Computed values

crystal	symmetry	case	method	remark	result
MnAsSe₂S₂	#2	-	PBEsol+DMFT	-	largest lasting moment of a d shell in the paramagnet 2.684 μB; largest instantaneous moment of a d shell 3.023 μB
Au₂Ag₃ intermetallic	#139	Cd(Ag) center (next to 8 Ag and 4 Au), 1 in 15	GGA-PBEsol	-	substitution energy -0.3 eV
Sn₂TiZrZn₂O₁₀	#8	-	HSE	-	volume 13 Å³ per atom
Ti₂Co₂Cu intermetallic	#127	(101) face, 10.5 Å film	HSE	doubtful: it includes the strain energy of another functional's geometry	surface energy 2.3 J/m²
iron aluminum silicide FeAl₃Si₂	#60	Ni(Fe) center, 1 in 4	LDA	doubtful	substitution energy 0.7 eV
FePtCu2	P4mm	(110) surface, 3.8 Å film	GGA-PBEsol	-	surface energy 2.1 J/m²
MgTl2SiTe4	I-42m	(100) surface, 8.3 Å film	r2SCAN+SOC	doubtful: it includes the strain energy of another functional's geometry	surface energy 0.2 J/m²
HfSn4SSe9	-	Al substituting for Sn (site 2 of 4) in a sheet, 12.5% Al	r²SCAN	doubtful	work function 6.3 eV
CASN	#4	(100) face, 14.7 Å film	LDA	doubtful: it includes the strain energy of another functional's geometry	surface energy 1.7 J/m²
sodium iron antimonide NaFe₂Sb₂	#139	-	LDA	-	density of states within about 0.2 eV of the Fermi level 0.511 states/eV per atom; spin polarisation near the Fermi level 12.27 %; largest spin moment on one atom 2.216 μB
CuBaSi₂P₃	#11	Sr(Ba) center, 1 in 6	r2SCAN+SOC	-	theoretical widest gap near the Fermi level 0.756 eV; theoretical gap between filled and empty levels 0.756 eV
SrMgSn intermetallic	#62	(001) face, 13.1 Å film	PBEsol+D3(BJ)	-	electron affinity 1.6 eV
InAl3P2Sb2	P3m1	(11-20) surface, 6.3 Å film	HSE	-	mean distance to the nearest neighbour 2.478 Å; distance between the film's outermost nuclei 4.882 Å; shortest distance between two atoms 2.308 Å
Eu₂OI₂	#72	S(O) center, 1 in 6	r²SCAN	-	net spin moment of the cell 84 μB; largest spin moment on one atom 6.578 μB
ScCoNiGa intermetallic	#216	Mn(Sc) center, 1 in 8	HSE	-	density of states within about 0.4 eV of the Fermi level 0.305 states/eV per atom; spin polarisation near the Fermi level 24.27 %; net spin moment of the cell 13.28 μB; largest spin moment on one atom 3.979 μB
magnesium peroxide	#205	Se(O) center, 1 in 32	r²SCAN	-	lattice constant a 4.896 Å; mean distance from the doped site to its nearest neighbour 1.811 Å; change in volume per atom 3.911 %